DFT results

tetragonal TiNb₄C₄ (#87) / HSE / density of states within about 0.4 eV of the Fermi level: 0.324 states/eV per atom
SnTiNb₂S₈, neutral S-site vacancy (V(S)) (site 6 of 8) in a sheet, calculated in a cell of 36 atoms / GGA-PBEsol / density of states within about 0.4 eV of the Fermi level: 0.312 states/eV per atom